atomic I adsorbed on Ru(0001) precovered with 2.9 tmm per nm², 1.02 nm² cell, tmm: trimethylenemethane
functional: rev-vdW-DF2
net Bader charge on the adsorbate: -0.24 e
work function change on adsorption: 0.06 eV
highest harmonic wavenumber of the adsorbate: 118 cm-1